r²SCAN gives SmCrC₂ [Amm2] a formation enthalpy of -0.23 eV atom⁻¹.

r²SCAN predicts that Na₃PSe₄ [P4̄2₁c] has a cell volume per atom of 24.5 Å³ per atom.